DFT results

[r2SCAN+rVV10 with HSE06 band edges] 1T-TiS2 (P-3m1), N on S's site, in the growth that favours it most: E_form at the VBM (q = 0) = 1.41 eV, E_form at the VBM (q = -1) = 1.41 eV
[r2SCAN+rVV10 with HSE06 band edges] Pt2SnS6 (C2/m), Cr on Sn's site, in the growth that favours it most (remark: further charges may be stable): E_form at the VBM (q = -1) = 1.42 eV